DFT results

| formula | space group | theory | average volume per atom [Å³/atom] |
|---|---|---|---|
| W<sub>3</sub>V<sub>2</sub>O<sub>12</sub> | Pbcn, #60 | DFT-PBEsol | 16.6 |